Computed values

r2SCAN predicts that the (1 0 0) face of SrScP [P4/nmm] (4.2 Å film) has an average distance from each atom to its closest neighbor of 2.729 angstrom, a slab thickness between the outermost nuclei of 2.559 angstrom and a minimum atomic pair distance r_min of 2.554 angstrom.
optB88-vdW gives the (0001) face of Pt2AuTe3 [P-3m1] (10.2 Å film) a work function of 5.0 eV.
r²SCAN+SOC gives an As_C center (site 2 of 7) in Sn2Si6C7Ge [Cm] (1 in 14) an electronic DOS in a window of about ±0.4 eV centered on the Fermi energy of 0.104 states/eV per atom.
TM gives a Cl_Te center (site 1 of 3) in Ag2SnTe3 [Fdd2] (1 in 12) (remark: doubtful: it includes the strain energy of another functional's geometry) a substitution energy E_sub of -0.6 eV.
PBEsol predicts that the (110) surface of InNiSb [F-43m] (8.7 Å film) has a work function of 4.4 eV.
r2SCAN predicts that a Li_Zn center in NaZnP [P63/mmc] (1 in 8) has a substitution energy E_sub of 0.5 eV.
r²SCAN+SOC predicts that CaMgNiGe2 [I-4m2] has an electronic DOS in a window of about ±0.4 eV centered on the Fermi energy of 0.471 states/eV per atom.
PET-OMAD-S (machine-learned potential) gives BaMgGa3 [I-4m2] a lowest zone-center optical phonon frequency (negative if imaginary) of 65.31 cm^-1.
HSE06 predicts that Ac2O3 [P-3m1] has a theoretical maximum bandgap in the neighbourhood of the Fermi energy of 4.982 eV and a theoretical energy of the lowest unoccupied state relative to the highest occupied state of 4.982 eV.
HSE06 predicts that a Va_V^× center (site 1 of 5) in V11Fe [C2/m] (24-atom cell, Fe-rich) (remark: doubtful: it includes the strain energy of another functional's geometry) has a defect formation enthalpy ΔH_f of 2.4 eV.
r2SCAN gives the (110) surface of MnNiSn [F-43m] (4.1 Å film) (remark: doubtful) a spin polarization around the Fermi energy of -30.14 %.
PBEsol predicts that Rb2FeF5 [P4/mmm] (remark: not the ground state) has a highest spin moment of any atom of 4.143 Bohr magnetons. In the lab, Rb2FeF5 (Pnma) shows an ordered moment of 3.4 μB (for Fe, extrapolated to low temperature, non-collinear, neutron diffraction).